Within r2SCAN, niobium molybdenum nitride (Nb7MoN12) (Pm) is found to have a V/N of 9.9 A^3/atom.